| Compound | Space group | System | Functional | Result |
|---|---|---|---|---|
| tetragonal Sr3Ag2Fe2O5Se2 | I4/mmm | - | r²SCAN and PBEsol+U | highest polar longitudinal optical phonon frequency 768 cm-1 |
| hexagonal K6MgO4 | P6_3mc | - | r2SCAN | k²_max (thickness-shear mode) 0.4 %; maximum e31,f 0.12 C/m2; (e31,f²/ε)_max 0.21 GPa |
| orthorhombic Bi2OSF2 | Pmc2_1 | - | HSE06 | electronic contribution to the dielectric constant 5.64; optical index n 2.37; Δn 0.355; normal-incidence reflectivity from ε∞ 0.166; electronic dipole polarizability 14.8 Å³ per formula unit |
| CuNiFe4O8 | C2/m | at 600 K | r²SCAN+U | median mean free path of heat-carrying phonons 48 nm; median group velocity of heat-carrying phonons 3.7 km s⁻¹; median τph (heat carriers) 12 ps |